DFT results

[ωB97X-D3(BJ)] gas-phase ligand exchange between Nb(N(CH3)2)5 and Al(CH3)3 yielding Nb(N(CH3)2)4(CH3) and Al(N(CH3)2)(CH3)2: S(TS) − S(separated reactants) at 298 K and 1 bar on the singlet spin surface = -254.8 J/(mol K), ZPVE term in the enthalpy barrier for the singlet channel with respect to infinitely separated reactants = 22.3 kJ/mol
[ωB97X-D3(BJ)] the gas-phase abstraction Cu(hfac)(cod) + OH → Cu(cyclo[CH2CH2CHCHCH2CHCHCH])(hfac) + H2O, cod: 1,5-cyclooctadiene, hfac: hexafluoroacetylacetonate: entropy change from separated reactants to the transition state on the doublet potential energy surface at 298 K and 1 bar = -158.3 J/(mol K), ZPVE term in the enthalpy barrier for the doublet channel with respect to infinitely separated reactants = 0.2 kJ/mol
[ωB97X-D3(BJ)] gas-phase oxidative addition Cu(hfac) + CH3OH → CuH(CH3O)(hfac), hfac: hexafluoroacetylacetonate: S(TS) − S(separated reactants) at 298 K and 1 bar on the singlet spin surface = -168.0 J/(mol K), ZPVE term in the enthalpy barrier for the singlet channel with respect to infinitely separated reactants = -4.1 kJ/mol
[ωB97X-D3(BJ)] gas-phase ligand exchange between Ni(CH2CHCH2)2 and SiCl(CH3)3 to form Ni(CH2CHCH2)Cl and Si(CH2CHCH2)(CH3)3: S(TS) − S(separated reactants) at 298 K and 1 bar on the singlet spin surface = -172.0 J/(mol K), ZPVE term in the enthalpy barrier for the singlet channel with respect to infinitely separated reactants = 4.2 kJ/mol
[ωB97X-D3(BJ)] the gas-phase protolysis Ta(OH)3Cl2 + H2O → Ta(OH)4Cl + HCl: S(TS) − S(separated reactants) at 298 K and 1 bar on the singlet spin surface = -150.5 J/(mol K), ZPVE term in the enthalpy barrier for the singlet channel with respect to infinitely separated reactants = -2.7 kJ/mol
[ωB97X-D3(BJ)] gas-phase abstraction Rh(EtCp)(chd) + OH → Rh(cyclo[CH2CHCHCHCHCH])(EtCp) + H2O, chd: 1,3-cyclohexadiene: entropy change from separated reactants to the transition state on the doublet potential energy surface at 298 K and 1 bar = -146.0 J/(mol K), ZPVE term in the enthalpy barrier for the doublet channel with respect to infinitely separated reactants = -3.1 kJ/mol
[ωB97X-D3(BJ)] the gas-phase ligand exchange RuOF4 + SiCl4 → RuOClF3 + SiCl3F: S(TS) − S(separated reactants) at 298 K and 1 bar on the singlet spin surface = -169.5 J/(mol K), ZPVE term in the enthalpy barrier for the singlet channel with respect to infinitely separated reactants = 1.7 kJ/mol
[PBE0-D3(BJ)] gas-phase reaction GaH2Me → GaH + CH4 (remark: not checked against measurements): activation entropy ΔS‡ at T = 298 K and p = 1 bar for a single step = 3 J/(mol K)
[ωB97X-D3(BJ)] the gas-phase protolysis Pt(CH3)3Cp + N2H4 → Pt(NH2NH)(CH3)3 + CpH: S(TS) − S(separated reactants) at 298 K and 1 bar on the singlet spin surface = -200.6 J/(mol K), ZPVE term in the enthalpy barrier for the singlet channel with respect to infinitely separated reactants = -5.4 kJ/mol
[ωB97X-D3(BJ)] oxidative addition IrCl(CO)2(g) + CH3OH(g) → IrH(CH3O)Cl(CO)2(g): S(TS) − S(separated reactants) at 298 K and 1 bar on the singlet spin surface = -172.7 J/(mol K), ZPVE term in the enthalpy barrier for the singlet channel with respect to infinitely separated reactants = -5.0 kJ/mol
[ωB97X-D3(BJ)] the gas-phase oxidative addition Mo(EtCp)2 + CH4 → MoH(EtCp)2(CH3): entropy of activation at 298 K and 1 bar relative to the separated reactants on the triplet path = -139.8 J/(mol K), ΔZPE‡ relative to separated reactants (triplet path) = -2.6 kJ/mol
[ωB97X-D3(BJ)] gas-phase protolysis TaH3Cp2 + PH3 → TaH3(PH2)Cp + CpH: S(TS) − S(separated reactants) at 298 K and 1 bar on the singlet spin surface = -136.2 J/(mol K), ZPVE term in the enthalpy barrier for the singlet channel with respect to infinitely separated reactants = -4.5 kJ/mol
[ωB97X-D3(BJ)] the gas-phase ligand exchange VOCl3 + SiH2Cl2 → VH(O)Cl2 + SiHCl3: S(TS) − S(separated reactants) at 298 K and 1 bar on the singlet spin surface = -176.3 J/(mol K), ZPVE term in the enthalpy barrier for the singlet channel with respect to infinitely separated reactants = 4.5 kJ/mol
[ωB97X-D3(BJ)] homogeneous gas-phase protolytic reaction between Pt(NH2)3F3 and NH3 producing Pt(NH2)4F2 and HF (remark: spin-contaminated): S(TS) − S(separated reactants) at 298 K and 1 bar on the singlet spin surface = -178.5 J/(mol K), ZPVE term in the enthalpy barrier for the singlet channel with respect to infinitely separated reactants = 20.4 kJ/mol